Calculated properties

Formula & Symmetry & Case & Method & Remark & Result \\
\hline
Hg4MgS5 & P3m1 & P3m1 chemical order, 20% hetero-pairs & SevenNet-0+D3(BJ) (machine-learned potential) & - & isotropic shear modulus μ (Hill approximation) 10.93 GPa; VRH-averaged elastic modulus E 30.70 GPa; elastic stiffness c11 68.43 GPa; elastic stiffness c12 49.60 GPa; elastic stiffness c13 41.14 GPa; elastic stiffness c33 81.53 GPa \\
BaBi2Li4 & R-3m & - & PET-OMat-S (machine-learned potential) & - & isotropic shear modulus μ (Hill approximation) 19.77 GPa; VRH-averaged elastic modulus E 46.84 GPa; elastic stiffness c11 58.98 GPa; elastic stiffness c12 11.54 GPa; elastic stiffness c13 7.35 GPa; elastic stiffness c33 52.89 GPa \\
In7P5Sb2 & R3m & - & SevenNet-0 (machine-learned potential) & - & isotropic shear modulus μ (Hill approximation) 15.63 GPa; VRH-averaged elastic modulus E 41.88 GPa; elastic stiffness c11 67.90 GPa; elastic stiffness c12 31.29 GPa; elastic stiffness c13 30.04 GPa; elastic stiffness c33 74.16 GPa \\
SbScTe & P4/nmm & - & DFT-r2SCAN & - & isotropic shear modulus μ (Hill approximation) 31.86 GPa; VRH-averaged elastic modulus E 82.75 GPa; elastic stiffness c11 120.2 GPa; elastic stiffness c12 68.09 GPa; elastic stiffness c13 30.51 GPa; elastic stiffness c33 121.9 GPa \\
Bi2CdLa2O2Zn & P-4m2 & - & DFT-PBEsol & - & isotropic shear modulus μ (Hill approximation) 15.76 GPa; VRH-averaged elastic modulus E 43.52 GPa; elastic stiffness c11 133.5 GPa; elastic stiffness c12 35.72 GPa; elastic stiffness c13 39.29 GPa \\
CrFe3Ti4 & P4/mmm & - & PET-OMat-S (machine-learned potential) & - & isotropic shear modulus μ (Hill approximation) 81.71 GPa; VRH-averaged elastic modulus E 209.7 GPa; elastic stiffness c11 304.8 GPa; elastic stiffness c12 94.00 GPa; elastic stiffness c13 88.53 GPa; elastic stiffness c33 299.1 GPa \\
BaCd4GeSi2 & P4/mmm & - & SevenNet-0 (machine-learned potential) & - & isotropic shear modulus μ (Hill approximation) 13.45 GPa; VRH-averaged elastic modulus E 37.09 GPa; elastic stiffness c11 72.39 GPa; elastic stiffness c12 34.97 GPa; elastic stiffness c13 44.45 GPa; elastic stiffness c33 66.38 GPa \\
Co3Hf2Zr & P4/mmm & - & DFT-r2SCAN & doubtful & isotropic shear modulus μ (Hill approximation) 78.84 GPa; VRH-averaged elastic modulus E 200.2 GPa; elastic stiffness c11 251.2 GPa; elastic stiffness c12 92.01 GPa; elastic stiffness c13 88.19 GPa; elastic stiffness c33 262.5 GPa \\
GdHfN2 & R-3m & - & PET-OMat-S (machine-learned potential) & - & isotropic shear modulus μ (Hill approximation) 138.3 GPa; VRH-averaged elastic modulus E 334.1 GPa; elastic stiffness c11 366.9 GPa; elastic stiffness c12 94.68 GPa; elastic stiffness c13 109.5 GPa; elastic stiffness c33 355.3 GPa \\
sodium yttrium chloride & R-3 & - & PET-OMAD-S+D3(BJ) (machine-learned potential) & - & isotropic shear modulus μ (Hill approximation) 9.26 GPa; VRH-averaged elastic modulus E 24.64 GPa; elastic stiffness c11 31.76 GPa; elastic stiffness c12 16.34 GPa; elastic stiffness c13 21.68 GPa; elastic stiffness c33 40.38 GPa \\
Ge3O4 & Pbam & - & DFT-r2SCAN & - & isotropic shear modulus μ (Hill approximation) 35.46 GPa; VRH-averaged elastic modulus E 92.41 GPa; ν (Hill average) 0.303; polycrystalline longitudinal sound velocity 4.936 km/s; S-wave velocity of the polycrystalline material 2.624 km/s \\
Br2GeLa2 & P-3m1 & - & PET-OMAD-S+D3(BJ) (machine-learned potential) & doubtful: it relaxed to a cell whose proportions differ from the given one's by over 8% & isotropic shear modulus μ (Hill approximation) 13.58 GPa; VRH-averaged elastic modulus E 35.76 GPa; elastic stiffness c11 64.07 GPa; elastic stiffness c12 36.51 GPa; elastic stiffness c13 31.02 GPa; elastic stiffness c33 26.98 GPa \\